DFT results

| formula | system | functional | remark | frozen-atom removal energy (to take neutral Cl far away with every atom frozen) [eV] |
|---|---|---|---|---|
| slab of Si(100)-(2×1) with each dimer atom capped by one H and HCl subsequently added at an areal density of 3.4 nm⁻² | recoil ejection of Cl from the surface, kick along the outward normal to the Cl atom, which has 1 Cl-Si bond to the surface and is outermost, 1.18 nm² cell at 0 K | r²SCAN | this method missed its lab check on differences between elements' cohesive energies | 4.45 |